Calculated properties

compound & space group & system & method & complexity factor with 10²⁰ electrons per cm³ at 300 K & complexity factor with 10²⁰ holes per cm³ at 300 K & two-signed Seebeck coefficient at 300 K [μV/K] \\
\hline
Na2HgSn & Cmcm & temperature: 300, doping: 20 & DFT (r2SCAN) & 3.4 & 7.4 & 7 \\